Calculated properties

a-InGaZnO4 obtained at a quenching rate of 3 K ps⁻¹, O atom (bonded to 2 In and 1 Ga; 2.89 Å from the defect) at an O vacancy (charge +2; the missing O was bonded to 2 In, 1 Ga and 1 Zn; nearest metals In at 2.4 Å, In at 2.5 Å, Zn at 2.5 Å, Ga at 2.9 Å and Ga at 3.4 Å); HSE06 on r2SCAN geometries (remark: such values missed their lab check; a learned potential made the glass); electric quadrupole coupling constant C_Q of the O-17 nucleus 5.82 MHz